Calculated properties

## m-hafnium oxide, sulfur incorporated on the oxygen sublattice, at the O site with 3 Hf neighbors (average distance 2.08 Å), spin moment 0 μB in the +2 charge state and 1 μB in the +1 charge state
r2SCAN meta-GGA results
remark: it has rearranged away from the named sites; one charge is never the lowest (negative U); the host also self-traps holes; such barriers missed their lab check, and real ones can be far lower
height of the crossing point above the initial-state minimum in the configuration coordinate diagram, hole capture at q = +1: 0.04 eV
Marcus barrier for hole capture in charge state +1: 0.03 eV